DFT results

| Compound | Theory | Shortest film–substrate distance [Å] | Interface dipole [eV] |
|---|---|---|---|
| Ti8C5 (0001) [R-3m]/MoTe2 (0001) [P6_3/mmc] interface | r²SCAN+rVV10 | 2.80 | 0.41 |
| Pt2Ge3 (100) [Pnma]/NaMgAs (101) [P4/nmm] interface | r²SCAN+rVV10 | 2.49 | 1.98 |
| WC (10-10) [P-6m2]/ZnGeAs2 (100) [I-42d] interface | r²SCAN+rVV10 | 1.95 | 0.99 |
| MoC (11-20) [P-6m2]/MoSe2 (0001) [P6_3/mmc] interface | r²SCAN+rVV10 | 2.65 | -0.10 |